Simulation summary

* bare GaN(10-10), band of the antisymmetric C-H stretch of CH3 bonded to N (mixed with the symmetric C-H stretch of CH3 bonded to N; the 3rd highest in wavenumber of 3 such; one mode per cell) at the reacting site after the step Hf(NMe2)4 → Hf(NMe2)3* + NMe2*, 1.0 nm² cell: rev-vdW-DF2 (remark: not checked against measurements; the product may have lower forms) IR intensity per cell from the dynamic dipole normal to the surface 0.1 km/mol
* conversion of adsorbed CH₂CHCH₂O and adsorbed oxygen into adsorbed CH₂CHCHO and adsorbed OH on Ni(111): harmonic transition-state theory on r2SCAN+rVV10//rev-vdW-DF2 (remark: the same calculation in rev-vdW-DF2 missed its lab check on barriers) log10 of the forward rate constant in site⁻¹ s⁻¹ at 200 °C and unit coverages 0.2, log10 of the forward rate constant in site⁻¹ s⁻¹ at 300 °C and unit coverages 2.4, log10 of the forward rate constant in site⁻¹ s⁻¹ at 400 °C and unit coverages 4.1, log10 of the reverse rate constant in s⁻¹ at 300 °C, per site at unit coverages -0.4
* Ni-for-Al substitution at the NiAl(110)‖w-AlN(000-1) (N-terminated) coincidence interface, antisite replacing Al, d = 0.9 Å from the interface plane, antisite density 1/0.93 nm⁻², coincidence cell 8:11, twist 12.4°, ε(AlN) = 3.7%, -2.7%: r2SCAN meta-GGA (remark: not checked against measurements; an idealized interface, with no sites tried inside the AlN) E_seg relative to a substitutional site in bulk NiAl (negative if bound) -0.15 eV
* InP [#216], ordered substitutional alloy with Be occupying 1/8 of the In sites, In₇BeP₈ (F-43m), uncharged cell, pure shear stress on (111) along [11-2], other stresses zero: r2SCAN meta-GGA shear-induced dilatation at 1.4% shear strain 0.0 %, shear-induced dilatation at 3.5% shear strain 0.0 %, shear-induced dilatation at 7% shear strain -0.1 %, shear-induced dilatation at 10.5% shear strain -0.3 %, shear-induced dilatation at 14% shear strain -0.6 %, shear-induced dilatation at 17.5% shear strain -0.9 %
* rock salt Zn0.67Mg0.33O with S on 2.08% of the anion sites, fully relaxed, single Zn₃₂Mg₁₆O₄₇S SQS: HSE06 on r2SCAN+rVV10 geometries (remark: the same calculation in r2SCAN+rVV10 missed its lab check) total energy difference with respect to the wurtzite phase 140.7 meV per formula unit
* WC [P-6m2], WC-type structure, in tension along [2-1-13], other stresses relaxed: r2SCAN meta-GGA Young's modulus E in the linear elastic regime 739 GPa
* tetragonal TiSrO₃, Cu substitutional on Ti, net magnetization 0 μB (q = +1), 1 μB (q = 0): DD-r2SCAN + one-dimensional multiphonon theory with HSE06 coupling (remark: a lower electronic state was found; depends on the cell's size; may include a distortion of the host itself; such values missed their lab check badly, and real capture can be far faster) direct non-radiative multiphonon capture cross-section for holes at room temperature, defect initially in charge state 0 3.8e-16 cm²
* C_i near the a-HfO₂/a-InGaZn₄O₇ interface, 1.7 Å into the amorphous InGaZn4O7 from interface 2, bonded to 3 O at charge +4, bonded to 2 O + 1 Zn at charge +2, Fermi level at the VBM of amorphous InGaZn4O7, against graphite: HISS (remark: one site in one model; not checked against measurements) E_form(q = +2) -3.79 eV